Formula; Space group; Functional; net spin moment [μB per atom]
Tl6UO12; R-3; r2SCAN; 0.0
Mg(OH)2·3H2O; Cc; r²SCAN+rVV10; 0.0